formula; symmetry; system; method; remark; step-induced dipole moment μ per edge repeat (μ > 0 lowers the work function) [D]
RuAl; Pm-3m; step along [1-10] on the (110) surface, unreconstructed, one layer high, from the vicinal (5 5 -1) surface with terraces 14.9 Å wide, second lowest-energy edge termination in PBEsol at midway chemical potentials, whose least coordinated atom is Ru with 7 neighbours, with 0.5 fewer Al atoms per period than the crystal and its terraces would have; PBEsol; "rough, as it depends on the slab's thickness; such dipoles came out smaller than the few measured ones"; -0.018